First-principles data

## W2AlGeSi2 (P4mm, tetragonal)
r2SCAN meta-GGA results
modulus of elasticity in shear: 153 GPa
E: 367 GPa

## Pr(SeH)Se (P63/m, hexagonal)
r2SCAN meta-GGA results
remark: 4f moments left out
net spin moment: 0.00 μB per atom

## PtSnTe (Pbca)
r2SCAN meta-GGA results
net spin moment: 0.00 μB per atom

## NaY3Sc4Si3Te (P4/nmm, tetragonal)
r2SCAN meta-GGA results
elongation of the equilibrium crystal habit: 1
ECS flatness: 4.13
largest {hkl} Wulff area fraction: 69 %
Wulff-shape surface energy Σγ_hkl A_hkl/ΣA_hkl: 0.48 J/m2
formation energy of a 5 nm nanoparticle: -0.596 eV atom⁻¹
equilibrium crystal shape (ECS) sphericity Ψ: 0.66

## Y5Ge4(100) (Cmce, orthorhombic)
r2SCAN meta-GGA results
work function Φ: 4.58 eV

## Cs2Ru8Ir4Al7Ge3Si2 (I4/mmm, tetragonal)
r²SCAN+rVV10 results
density: 8.31 g/cc
cohesion energy: 5.75 eV atom⁻¹
total density of states (TDOS) at EF: 0.52 per eV per atom

## NaLiLa4Co2O12 (P21/c, monoclinic)
HSE06 hybrid DFT results
theoretical electronic band gap: 1.89 eV

## PtGa3 (Cmcm), (021) surface
r2SCAN meta-GGA results
work function Φ: 4.22 eV

## Mo5N6 (P63/mcm, hexagonal)
r2SCAN meta-GGA results
volume: 10.4 Å³/atom

## Al3Si (Pm-3m, cubic)
r2SCAN meta-GGA results
modulus of elasticity in shear: 23 GPa
E: 63 GPa

## Nd4SmTbTa2N8 (C2/m, monoclinic)
r2SCAN meta-GGA results
formation energy: -1.55 eV atom⁻¹

## TiMoC2(10-10) (P63/mmc, hexagonal)
r2SCAN meta-GGA results
surface energy: 2.83 J/m2

## Ba3Al12Se20 (Pmn21, orthorhombic)
r2SCAN meta-GGA results
volume: 26.8 Å³/atom

## In4SbP3 (P-43m)
r²SCAN+rVV10 results
density: 5.06 g/cc
energy relative to competing phases: 44 meV/atom
cohesion energy: 3.27 eV atom⁻¹

## MgSnAs2 (P-4m2)
HSE06+D3 results
theoretical electronic band gap: 0.83 eV

## Sc3Pt7Si4 (C2/m, monoclinic)
r2SCAN meta-GGA results
volume: 15.9 Å³/atom

## ZnAl3GeN5 (Cm, monoclinic)
r2SCAN meta-GGA results
volume: 10.8 Å³/atom

## Mg2ScAlO5 (R3m, rhombohedral)
r2SCAN meta-GGA results
theoretical electronic band gap: 4.76 eV

## BaCa11C24 (Pm, monoclinic)
r²SCANh results
formation energy: -0.13 eV atom⁻¹

## MnAl2Te4 (I-42m, tetragonal)
HSE06 hybrid DFT results
net spin moment: 0.00 μB per atom

## PbSi2O5 (P21/c)
HSE06 hybrid DFT results
theoretical electronic band gap: 5.27 eV

## Ca3NiMnO6 (R-3c), (11-20) surface
r²SCAN+U results
remark: with the H2O split
adsorption energy for H2O bound to a cationic metal or metalloid centre: -1.73 eV
relative energy of adsorption ΔEad(CO) − ΔEad(H2O) at a surface metal or metalloid ion: 1.26 eV

## Sc2TeSe2 (R-3m, rhombohedral)
r²SCAN+rVV10 results
density: 4.73 g/cc
energy relative to competing phases: 82 meV/atom
cohesion energy: 4.98 eV atom⁻¹

## ZrO2 (zirconia) (P42/nmc, tetragonal), Cu interstitial (Cu_i)
r²SCAN, against HSE06's band edges results
donor level below the CBM: 0.68 eV
acceptor ionization energy ΔEA from the valence band edge: 5.03 eV
ionization energy of the deepest defect level, measured from the nearer band edge: 2.19 eV